Simulation summary

Task: estimate the DFT (r2SCAN) result for Al<sub>2</sub>SnAs<sub>2</sub>Se (No. 160).
Answer: E<sub>form</sub> -0.49 eV atom⁻¹

Q: What does DFT (r2SCAN) give for Mn3Ru3GeAs2 (P-62m)?
A: The E<sub>form</sub> is -0.40 eV atom⁻¹.

Q: What does DFT (r2SCAN) give for LuGaAl (Pnma) (no spin)?
A: The E<sub>form</sub> is -0.59 eV atom⁻¹.

Q: What does DFT (r2SCAN) give for Li<sub>2</sub>Ti<sub>3</sub>O<sub>6</sub> (No. 2)?
A: The E<sub>form</sub> is -3.00 eV atom⁻¹.

Q: What does DFT (r2SCAN) give for K<sub>5</sub>Ni<sub>2</sub>Sn<sub>5</sub>As<sub>6</sub> (No. 156)?
A: The E<sub>form</sub> is -0.41 eV atom⁻¹.

Task: estimate the DFT (r2SCAN) result for Ta<sub>2</sub>Fe<sub>3</sub>Ni (No. 194).
Answer: E<sub>form</sub> -0.12 eV atom⁻¹

Task: estimate the DFT (r2SCAN) result for LiAsF<sub>4</sub> (No. 5).
Answer: E<sub>form</sub> -2.51 eV atom⁻¹

Q: What does DFT (PBE) give for SbOF (No. 19)?
A: The E<sub>form</sub> is -1.75 eV atom⁻¹.

Q: What does DFT (r2SCAN) give for RbF3 (P213)?
A: The E<sub>form</sub> is -1.55 eV atom⁻¹.

Q: What does hybrid DFT (HSE06) give for WF<sub>3</sub> (No. 221)?
A: The E<sub>form</sub> is -2.13 eV atom⁻¹.

Q: What does r²SCAN+rVV10 give for Sr<sub>4</sub>Cu<sub>2</sub>Fe<sub>2</sub>O<sub>9</sub> (No. 12)?
A: The E<sub>form</sub> is -2.17 eV atom⁻¹.

Task: estimate the DFT (r2SCAN) result for ZrCoP (No. 62).
Answer: E<sub>form</sub> -1.14 eV atom⁻¹

Q: What does r²SCAN+U give for Rb<sub>2</sub>VO<sub>3</sub> (No. 63)?
A: The E<sub>form</sub> is -2.25 eV atom⁻¹.

Task: estimate the DFT (r2SCAN) result for BaFe2HgAs2 (P4mm).
Answer: E<sub>form</sub> -0.52 eV atom⁻¹

Task: estimate the hybrid DFT (HSE06) result for PdGeF6 (R-3).
Answer: E<sub>form</sub> -2.13 eV atom⁻¹

Q: What does r²SCAN+D4 give for PtC<sub>2</sub>O<sub>2</sub>Cl<sub>2</sub> (No. 63)?
A: The E<sub>form</sub> is -0.73 eV atom⁻¹.

Task: estimate the DFT (r2SCAN) result for Pb2GaOsO6 (C2/m).
Answer: E<sub>form</sub> -1.37 eV atom⁻¹

Q: What does r²SCAN+rVV10 give for TlAgHg2S4 (I-4)?
A: The E<sub>form</sub> is -0.20 eV atom⁻¹.

Q: What does DFT (r2SCAN) give for Cu2ZnSnSe4 (I-42m)?
A: The E<sub>form</sub> is -0.47 eV atom⁻¹.
When Cu2ZnSnSe4 (I-4) is measured, the formation enthalpy is -391.91 kJ/mol (298 K, calorimetry from elements).

Task: estimate the DFT (PBE) result for Na<sub>2</sub>MgGe (No. 63).
Answer: E<sub>form</sub> -0.09 eV atom⁻¹

Task: estimate the r²SCAN+U result for LuCrO3 (R-3).
Answer: E<sub>form</sub> -3.08 eV atom⁻¹

Task: estimate the DFT (r2SCAN) result for LiCuSe (No. 216).
Answer: E<sub>form</sub> -0.74 eV atom⁻¹

Q: What does DFT (r2SCAN) give for OsAl2 (P6222)?
A: The E<sub>form</sub> is -0.61 eV atom⁻¹.

Q: What does DFT (r2SCAN) give for ThMn2Fe2Si4 (P4mm)?
A: The E<sub>form</sub> is -0.42 eV atom⁻¹.

Q: What does DFT (PBEsol) give for TlNO<sub>2</sub> (No. 144)?
A: The E<sub>form</sub> is -0.45 eV atom⁻¹.
Experiment gives TlNO2 (cubic, Pm-3m) a formation enthalpy of -142 kJ/mol (298 K).

Q: What does hybrid DFT (HSE06) give for MgB<sub>2</sub>C<sub>2</sub> (No. 58)?
A: The E<sub>form</sub> is -0.17 eV atom⁻¹.

Task: estimate the DFT (PBE) result for CsMnPdCl<sub>5</sub> (No. 74).
Answer: E<sub>form</sub> -1.10 eV atom⁻¹

Q: What does hybrid DFT (HSE06) give for Sr2MgWO6 (I4/m)?
A: The E<sub>form</sub> is -2.80 eV atom⁻¹.

Q: What does DFT (r2SCAN) give for RbIF<sub>6</sub> (No. 225)?
A: The E<sub>form</sub> is -2.00 eV atom⁻¹.

Q: What does DFT (r2SCAN) give for K13Fe4O17 (P-1)?
A: The E<sub>form</sub> is -1.56 eV atom⁻¹.

Task: estimate the r²SCANh result for KLiZnCl<sub>4</sub> (No. 82).
Answer: E<sub>form</sub> -1.87 eV atom⁻¹

Q: What does HSEsol give for Cs3Sb7 (Cm)?
A: The E<sub>form</sub> is -0.30 eV atom⁻¹.